Compound  Space group  Method  Calculated bandgap [eV]
SrCeN2  R-3m, rhombohedral  HSE06  2.12